Calculations on C-site Sr (Sr_C) in β-SiC ([defect] = 1×10²⁰ cm⁻³, q = +4, ignoring scattering from mobile carriers) with r²SCAN + T-matrix and Boltzmann transport (remark: this method missed its lab check on dopants that give free carriers; the defect's scattering is probably a little low; rough, as an atom is too loosely held to be harmonic) yield an average defect scattering rate of 2 THz phonons from the force-constant difference alone of 5.9 ns⁻¹, an average defect scattering rate of 3 THz phonons from the force-constant difference alone of 100 ns⁻¹, an average defect scattering rate of 4 THz phonons from the force-constant difference alone of 14 ns⁻¹, an average defect scattering rate of 6 THz phonons from the force-constant difference alone of 40 ns⁻¹, an average defect scattering rate of 8 THz phonons from the force-constant difference alone of 180 ns⁻¹ and an average defect scattering rate of 12 THz phonons from the force-constant difference alone of 190 ns⁻¹.